First-principles data

parallel bilayer of CdI2-type ZnBr2 on PtSe2 in AbC AbC stacking, sites lettered from the bottom, anions in capitals, strained to a common lattice by rev-vdW-DF2 (remark: not checked against measurements) => Δφ (electrostatic potential in vacuum, above minus below) 231.8 mV, interlayer shear mode (SM) frequency for rigid layers 14.5 cm^-1, LB mode frequency (rigid-layer approximation) 25.3 cm^-1
an antiparallel bilayer of MgCl2 on PtSe2 in AbC BaC stacking, sites lettered from the bottom, anions in capitals, strained to a common lattice by HSE06-D3(BJ) on r2SCAN+rVV10 geometries (remark: not checked against measurements) => Δφ (electrostatic potential in vacuum, above minus below) 125.9 mV
a bilayer of α-In2Se3-type In2S3 (fourfold side down) on α-In2Se3-type In2S3 (fourfold side up) in AcBbA BcCaB stacking, under a vertical pressure of 4 GPa, sites lettered from the bottom, anions in capitals by HSE06-D3(BJ) on r2SCAN+rVV10 geometries (remark: not checked against measurements; a layer's own planes slip at some shifts, so it may keep its form only by symmetry) => Δφ (electrostatic potential in vacuum, above minus below) 43.9 mV
bilayer of GaSe-type Ga2SSe (S-Ga-Ga-Se from the bottom) on HfS2 in AbC CbbC stacking, sites lettered from the bottom, anions in capitals, strained to a common lattice by optB86b-vdW (remark: not checked against measurements) => Δφ (electrostatic potential in vacuum, above minus below) 372.3 mV
bilayer of GaSe-type GaInS2 (S-Ga-In-S from the bottom) on PtSe2 in AbC BccB stacking, sites lettered from the bottom, anions in capitals, strained to a common lattice by HSE06-D3(BJ) on r2SCAN+rVV10 geometries (remark: not checked against measurements) => Δφ (electrostatic potential in vacuum, above minus below) -401.8 mV
bilayer of boron phosphide on MoSSe (S-Mo-Se from the bottom) in AbA Cb stacking, sites lettered from the bottom, anions in capitals, strained to a common lattice by rev-vdW-DF2 (remark: not checked against measurements) => Δφ (electrostatic potential in vacuum, above minus below) 946.2 mV, interlayer shear mode (SM) frequency for rigid layers 28.3 cm^-1, LB mode frequency (rigid-layer approximation) 57.1 cm^-1
5-layer stack of InSe in AbbA BccB AbbA CaaC AbbA stacking, sites lettered from the bottom, anions in capitals by HSE06-D3(BJ) on r2SCAN+rVV10 geometries (remark: not checked against measurements) => Δφ (electrostatic potential in vacuum, above minus below) -0.6 mV, P_2D (out of plane, positive upward) -0.005 pC/m
SnSSe/ZrS2 van der Waals bilayer in AbC CbA stacking, upper SnSSe layer with S facing ZrS2, Se facing vacuum and Sn in between, sites lettered from the bottom, anions in capitals, strained to a common lattice by rev-vdW-DF2 (remark: not checked against measurements) => Δφ (electrostatic potential in vacuum, above minus below) 413.4 mV
bilayer of GaSe-type In2SeTe (Se-In-In-Te from the bottom) midway between AbbA BccB and AbbA CaaC stacking, sites lettered from the bottom, anions in capitals by rev-vdW-DF2 (remark: not checked against measurements) => Δφ (electrostatic potential in vacuum, above minus below) 524.8 mV
bilayer of H-WSTe (S-W-Te from the bottom) in AbA AbA stacking, sites lettered from the bottom, anions in capitals by rev-vdW-DF2 (remark: not checked against measurements; rough, as the gap is nearly or fully closed) => Δφ (electrostatic potential in vacuum, above minus below) 2627.3 mV
HfSSe/ZrS2 van der Waals bilayer in AbC CbA stacking, upper HfSSe layer with S facing ZrS2, Se facing vacuum and Hf in between, sites lettered from the bottom, anions in capitals, strained to a common lattice by HSE06-D3(BJ) on r2SCAN+rVV10 geometries (remark: not checked against measurements) => Δφ (electrostatic potential in vacuum, above minus below) -19.8 mV
6L WSe2 stacked AbA CaC AbA CaC AbA BcB, sites lettered from the bottom, anions in capitals by HSE06-D3(BJ) on r2SCAN+rVV10 geometries (remark: not checked against measurements) => Δφ (electrostatic potential in vacuum, above minus below) -46.5 mV, P_2D (out of plane, positive upward) -0.412 pC/m
bilayer of ZrSSe (S-Zr-Se from the bottom) on GaSe midway between AbbA BaC and AbbA CbA stacking, sites lettered from the bottom, anions in capitals, strained to a common lattice by rev-vdW-DF2 (remark: not checked against measurements) => Δφ (electrostatic potential in vacuum, above minus below) -124.9 mV
bilayer of GaSe-type Ga2SSe (Se-Ga-Ga-S from the bottom) on PtSe2 in AbC BccB stacking, sites lettered from the bottom, anions in capitals, strained to a common lattice by HSE06-D3(BJ) on r2SCAN+rVV10 geometries (remark: not checked against measurements) => Δφ (electrostatic potential in vacuum, above minus below) -128.8 mV
heterobilayer of PtSSe over HfS2, stacked AbC AcB, with atomic planes Se, Pt, S from the bottom up in the upper layer, sites lettered from the bottom, anions in capitals, strained to a common lattice by optB86b-vdW (remark: not checked against measurements) => Δφ (electrostatic potential in vacuum, above minus below) -713.3 mV, interlayer shear mode (SM) frequency for rigid layers 15.0 cm^-1, LB mode frequency (rigid-layer approximation) 29.6 cm^-1
bilayer of PtSSe (S-Pt-Se from the bottom) in AbC AcB stacking, sites lettered from the bottom, anions in capitals by rev-vdW-DF2 (remark: not checked against measurements) => Δφ (electrostatic potential in vacuum, above minus below) 1254.4 mV, interlayer shear mode (SM) frequency for rigid layers 18.1 cm^-1, LB mode frequency (rigid-layer approximation) 28.5 cm^-1
heterobilayer of SnSSe over HfSe2, stacked AbC BaC, with atomic planes Se, Sn, S from the bottom up in the upper layer, sites lettered from the bottom, anions in capitals, strained to a common lattice by rev-vdW-DF2 (remark: not checked against measurements) => Δφ (electrostatic potential in vacuum, above minus below) -404.6 mV, interlayer shear mode (SM) frequency for rigid layers 11.6 cm^-1, LB mode frequency (rigid-layer approximation) 28.3 cm^-1
antiparallel bilayer of CdI2-type ZnBr2 on GaSe midway between AbbA BaC and AbbA CbA stacking, sites lettered from the bottom, anions in capitals, strained to a common lattice by HSE06-D3(BJ) on r2SCAN+rVV10 geometries (remark: not checked against measurements) => Δφ (electrostatic potential in vacuum, above minus below) 63.1 mV
bilayer of H-MoSeTe (Se-Mo-Te from the bottom) in AbA BaB stacking, sites lettered from the bottom, anions in capitals by HSE06-D3(BJ) on r2SCAN+rVV10 geometries (remark: not checked against measurements) => Δφ (electrostatic potential in vacuum, above minus below) 1523.4 mV
AP-InS/SnSe2 with GaSe-type InS above SnSe2, AbC AccA stacking, sites lettered from the bottom, anions in capitals, strained to a common lattice by rev-vdW-DF2 (remark: not checked against measurements) => Δφ (electrostatic potential in vacuum, above minus below) 17.7 mV, interlayer shear mode (SM) frequency for rigid layers 14.4 cm^-1, LB mode frequency (rigid-layer approximation) 27.0 cm^-1
bilayer of BiTeBr (Te-Bi-Br from the bottom) in AbC BaC stacking, sites lettered from the bottom, anions in capitals by rev-vdW-DF2 (remark: not checked against measurements) => Δφ (electrostatic potential in vacuum, above minus below) -1553.7 mV, interlayer shear mode (SM) frequency for rigid layers 12.7 cm^-1, LB mode frequency (rigid-layer approximation) 21.8 cm^-1
heterobilayer of PtSSe over PtS2, stacked AbC AcB, with atomic planes S, Pt, Se from the bottom up in the upper layer, sites lettered from the bottom, anions in capitals, strained to a common lattice by optB86b-vdW (remark: not checked against measurements) => Δφ (electrostatic potential in vacuum, above minus below) 797.3 mV, interlayer shear mode (SM) frequency for rigid layers 20.0 cm^-1, LB mode frequency (rigid-layer approximation) 30.0 cm^-1
parallel MgBr2/SnSe2 bilayer (MgBr2 on top) halfway between AbC AbC and AbC BcA stacking, sites lettered from the bottom, anions in capitals, strained to a common lattice by HSE06-D3(BJ) on r2SCAN+rVV10 geometries (remark: not checked against measurements) => Δφ (electrostatic potential in vacuum, above minus below) 82.8 mV